First-principles data

Formula & System & Method & Remark & Formation energy of the most favorable site in the +2 charge state [eV] & Formation energy of the most favorable site in the 0 charge state [eV] \\
\hline
vacant O site in low-density amorphous InGaZnO₄ (mass density 4.75 g/cm³) & E_F at CBM, ½O₂ as reference state, 168-atom structure no. 3 & r2SCAN & a learned potential made the glass; not checked against measurements & 2.43 & 2.52 \\